ordered Cs0.5Li0.5MnAs (P4/nmm, #129); r2SCAN+rVV10; theoretical minimum direct energy gap 0.87 eV
TlHgO2 (C2, #5); r2SCAN meta-GGA; E_f -0.43 eV per atom
RbErO2 (R-3m, #166); r2SCAN+rVV10 (remark: 4f moments left out); net spin moment 0.00 μB/atom
Tl3Sb2Te4I (R-3m, #166); r2SCAN+rVV10; mean atomic volume 34.7 Å³/atom
V2PoO7 (F222, #22); r2SCAN meta-GGA; net spin moment 0.00 μB/atom
IrOsO4 (Pmmm); GGA-PBEsol; mean atomic volume 10.5 Å³/atom
Pb3GeTe4 (R-3m, #166); rev-vdW-DF2; theoretical density 7.67 g/cm^3; energy relative to competing phases 22 meV per atom
KSiBO4 (P6_3, #173); G0W0 with the Bethe-Salpeter equation (from r2SCAN); theoretical G0W0+BSE optical gap 7.79 eV; energy of the lowest-lying direct excitonic state at the G₀W₀+BSE level 7.88 eV; theoretical exciton binding energy included in the optical gap 0.91 eV
K2NiF4-type Rb2ZnF4; HSEsol; theoretical energy band gap 6.73 eV
Ca3Cu4 (R-3m, #166); r2SCAN meta-GGA; theoretical density 3.79 g/cm^3; energy relative to competing phases 20 meV per atom; cohesive energy (E_coh) 3.21 eV per atom; D(EF) 0.45 per eV per atom
TlLuF4 (Cmcm, #63); HSE06 hybrid DFT; mean atomic volume 20.4 Å³/atom
LiSc2NbO6 (R3, #146); r2SCANh; theoretical energy band gap 5.41 eV